{"compound": "Ba2SrBi2", "space_group": "P-3m1", "method": "r2SCAN+rVV10 shifted to the HSE06 gap", "zero-frequency electronic refractive index": 3.22, "optical dielectric constant": 10.4, "refractive index at a wavelength of 589 nm": 3.86, "birefringence in the long-wavelength limit": 0.023, "optical anisotropy Δn (589 nm)": 0.178, "photon energy hν at the 1 per micron onset of direct absorption [eV]": 1.05}
{"compound": "PbSnTeO6", "space_group": "P-31c", "method": "r2SCAN + spin-orbit coupling", "electronic band gap at the r2SCAN+SOC level [eV]": 2.39}
{"compound": "Au4ZnIn2Sn3", "space_group": "P3m1", "method": "DFT-r2SCAN", "reflectance (λ = 450 nm) [%]": 75, "reflectance (λ = 550 nm) [%]": 76, "reflectance (λ = 633 nm) [%]": 76, "reflectance (λ = 650 nm) [%]": 75}
{"compound": "AcGaAlH", "space_group": "P3m1", "method": "DFT-r2SCAN", "avg. Bader charge (Ac) [e]": 1.67, "avg. Bader charge (Ga) [e]": -2.12, "avg. Bader charge (Al) [e]": 1.29, "avg. Bader charge (H) [e]": -0.83}